First-principles data

formula & space group & theory & result \\
\hline
GdCu4Au & F-43m & r2SCAN meta-GGA & unscreened Drude ħω_p 3.83 eV; energy of the lowest plasmon mode 10.35 eV; solar absorptance of an opaque sample 40 %; visible light transmittance of a 10 nm film 22 %; interband ε$_{2}$ averaged over 800–2500 nm 35 \\
Tl2VBr5Cl & I4mm & r²SCAN+U+rVV10 shifted to the HSE06 gap & n(0) 2.39; high-frequency dielectric constant 5.69; refractive index at 589 nm 2.87; Δn (long-wavelength limit) 0.224; birefringence at a wavelength of 589 nm 0.182; energy at which direct absorption first reaches 1 per micrometre 1.63 eV \\
AuLa₄Te₂Se & P2/m & r²SCAN+rVV10 & unscreened Drude ħω_p 2.48 eV; lowest bare plasma energy over all polarisations 1.89 eV; energy of the lowest plasmon mode 10.94 eV; quasi-static Q$_{LSPR}$ (−ε$_{1}$/ε$_{2}$) at 633 nm 0.07; solar absorptance of an opaque sample 58 %; visible light transmittance of a 10 nm film 67 % \\
TlBa$_{2}$SbO$_{6}$ & No. 225 & r2SCAN meta-GGA & Tl-site V$_{zz}$ 0.00 ×10²¹ V/m²; Ba-site V$_{zz}$ 0.00 ×10²¹ V/m²; Sb-site V$_{zz}$ 0.00 ×10²¹ V/m²; O-site V$_{zz}$ 12.0 ×10²¹ V/m²; oxygen electric field gradient (EFG) asymmetry parameter 0.00; O NQCC (absolute value) 7.42 MHz \\
La$_{6}$SiP$_{2}$S$_{3}$ & No. 12 & r²SCAN+rVV10 & C11 170 GPa; C12 28.8 GPa; C13 31.8 GPa; C22 136 GPa; C23 70.4 GPa; C33 129 GPa \\
intermetallic Hf$_{5}$Mn$_{4}$Co & No. 123 & r2SCAN meta-GGA & Co-site μ$_{spin}$ magnitude (incl. SOC) 1.16 μB; net spin magnetic moment including spin–orbit interaction 5.53 μB per formula unit \\
intermetallic ScMoAl & No. 74 & r2SCAN meta-GGA & Re(ε) at 633 nm -3.0; imaginary part of the dielectric function at 633 nm 23 \\
potassium iron selenide (K$_{3}$Fe$_{2}$Se$_{4}$) & No. 62 & r²SCAN+rVV10 & bulk modulus B 25 GPa \\
intermetallic LaPdZn$_{11}$ & No. 12 & r2SCAN meta-GGA & ΔH$_{f}$ -0.29 eV per atom \\
intermetallic Sc$_{2}$Pt$_{3}$Cu$_{3}$ & No. 47 & r2SCAN meta-GGA & Sc-site V$_{zz}$ 1.99 ×10²¹ V/m²; scandium electric field gradient (EFG) asymmetry parameter 0.88; Sc NQCC (absolute value) 10.6 MHz; position of the highest-frequency peak in the scandium NQR spectrum 2.08 MHz \\
barium copper americium oxide (Ba$_{2}$CuAmO$_{6}$) & No. 87 & r²SCAN+U & theoretical bandgap energy 0.51 eV \\
CuS$_{2}$ (copper disulfide) & No. 166 & r2SCAN meta-GGA & unscreened Drude ħω_p 5.19 eV; lowest bare plasma energy over all polarisations 4.83 eV; energy of the lowest plasmon mode 2.03 eV; transparency window width above the plasmon energy 0.00 eV; quasi-static Q$_{LSPR}$ (−ε$_{1}$/ε$_{2}$) at 633 nm 1.1; solar absorptance of an opaque sample 44 % \\
rubidium thallium chromium bromide (Rb$_{3}$Tl$_{3}$CrBr$_{8}$) & No. 12 & r²SCAN+U+rVV10 shifted to the HSE06 gap & index of refraction at 589 nm along a principal axis tilted 51° from a 1.78; index of refraction along b at a wavelength of 589 nm 1.80; refractive index at 589 nm at 17° to the c axis 1.82 \\
Sr3Ag2In & P4/mmm & r2SCAN meta-GGA & 400–700 nm absorption cross section per volume of a sphere in water in the small-particle limit 32 μm²/μm³; 700–1350 nm absorption cross section per volume of a sphere in water in the small-particle limit 9.8 μm²/μm³ \\
intermetallic Y$_{2}$IrZn & No. 38 & r2SCAN meta-GGA & unscreened Drude ħω_p 3.38 eV; lowest bare plasma energy over all polarisations 2.88 eV; energy of the lowest plasmon mode 5.86 eV; quasi-static Q$_{LSPR}$ (−ε$_{1}$/ε$_{2}$) at 633 nm 0.22; solar absorptance of an opaque sample 39 %; visible light transmittance of a 10 nm film 28 % \\
intermetallic Y$_{4}$Ni$_{3}$In$_{16}$ & No. 123 & r2SCAN meta-GGA & mean atomic volume 22.5 A^3/atom \\
YPu2F8 & C2/m & r2SCAN meta-GGA & shortest Y–F bond length 2.15 Å; shortest Pu–F bond length 2.34 Å \\
ScHf5Zr3 & P63/mcm & r2SCAN meta-GGA & ΔH$_{f}$ 0.00 eV per atom \\
LiTl2SbS4 & I-4 & r²SCAN+rVV10 & electron DOS effective mass 1.9 mₑ; conduction-band effective DOS at room temperature 6.8e+19 per cm³; splitting between the lowest and second-lowest conduction bands 0.98 eV; hole eff. mass 0.77 mₑ; hole DOS mass m$_{dh}$ 1.1 mₑ; effective density of states in the valence band at room temperature 3.1e+19 per cm³ \\
intermetallic YCu$_{2}$Ga$_{3}$ & No. 191 & r2SCAN meta-GGA & shortest Cu–Ga bond length 2.52 Å; shortest Y–Cu bond length 3.04 Å \\
CsCr(SO$_{4}$)$_{2}$ & No. 147 & r²SCAN+U shifted to the HSE06 gap & energy at which direct absorption first reaches 1 per micrometre 5.03 eV; theoretical E$_{onset}$ − E$_{g}$ 0.06 eV; energy at which direct absorption first reaches 10 per micrometre 5.27 eV; α at 589 nm (direct transitions only) 0.00 per μm; theoretical maximum power conversion efficiency of a 0.5 μm thick solar cell from direct absorption 0.0 % \\
intermetallic CaMg$_{2}$Sn$_{2}$ & No. 129 & r2SCAN meta-GGA & average Bader volume per Ca atom 17.5 Å3; average Bader volume per Mg atom 7.9 Å3; average Bader volume per Sn atom 50.4 Å3 \\
intermetallic BaMgPdAl & No. 160 & r2SCAN meta-GGA & Ba 5d partial density of states at the Fermi level per eV per Ba atom 1.06; Pd 4d partial density of states at the Fermi level per eV per Pd atom 0.24; Al 3p partial density of states at the Fermi level per eV per Al atom 0.88 \\
intermetallic Hf$_{3}$NbFe$_{4}$ & No. 123 & r2SCAN meta-GGA & ρλ product along the least favorable axis 18.4 ×10⁻¹⁶ Ω m² \\